Computed values

According to r2SCAN+U+rVV10, α-VTeO₄ has a site moments (V) of 0.71 μB. At the r2SCAN+rVV10 level, monoclinic Ba₂TiTe₄ (barium titanium telluride) (P2₁/m) shows an energy of formation of -1.53 eV per atom. According to DFT-r2SCAN, La3PdO (Pnma) has a permittivity at 633 nm (ε1) of -7.6 and a permittivity at 633 nm (ε2) of 14. At the DFT-r2SCAN level, Nb₂CuC MAX phase shows a states at the Fermi level per eV per atom of its element (Nb 4d) of 0.92, a states at the Fermi level per eV per atom of its element (Cu 3d) of 0.24 and a states at the Fermi level per eV per atom of its element (C 2p) of 0.12.